With optB88-vdW//rev-vdW-DF2, we obtain for N<sub>2</sub>H<sub>4</sub>(ads) on PhEt/Ru(0001) (PhEt coverage 1.3 nm⁻²) (1.59 nm² cell, PhEt: ethylbenzene) (remark: the same calculation in rev-vdW-DF2 missed its lab check on clean surfaces; the clean surface's cell may differ in width) a change in adsorption energy from the clean surface (positive if weaker) of 0.38 eV. With rev-vdW-DF2, we obtain for CH<sub>2</sub>C(CH<sub>2</sub>)N adsorbed on (111)-oriented NiSi with Ni/Si termination after predeposition of 13.0 Si atoms/nm² (1.16 nm² cell) (remark: this method missed its lab check on clean surfaces; the surface itself rearranges) a change in adsorption energy from the clean surface (positive if weaker) of 0.35 eV. Calculations on atomic H adsorbed on Mo(110) precovered with 11.4 O per nm² (1.75 nm² cell) with optB88-vdW//rev-vdW-DF2 (remark: the same calculation in rev-vdW-DF2 missed its lab check on clean surfaces; the layer has a lower arrangement that the search missed; the clean surface's cell may differ in width) yield a change in adsorption energy from the clean surface (positive if weaker) of 0.28 eV. With rev-vdW-DF2, we obtain for Ni(Me-amd)2 adsorbed on Al/Ni-terminated NiAl(110) precovered with 21.9 Ni per nm² (1.64 nm² cell, Me-amd: N,N'-dimethylacetamidinate) (remark: this method missed its lab check on clean surfaces; the surface itself rearranges; the program warned about an electronic state; it binds differently on the clean surface) a change in adsorption energy from the clean surface (positive if weaker) of -0.54 eV. Calculations on atomic hydrogen bound to Rh(211) in the presence of 2.2 preadsorbed Cp ligands per nm² (1.78 nm² cell) with optB88-vdW//rev-vdW-DF2 (remark: the same calculation in rev-vdW-DF2 missed its lab check on clean surfaces; the clean surface's cell may differ in width) yield a change in adsorption energy from the clean surface (positive if weaker) of 0.09 eV. Calculations on H adsorbed on the Ir(111) surface with 2.5 preadsorbed EtCp ligands per nm² (1.61 nm² cell) with rev-vdW-DF2 (remark: this method missed its lab check on clean surfaces; the clean surface's cell may differ in width) yield a change in adsorption energy from the clean surface (positive if weaker) of 0.07 eV.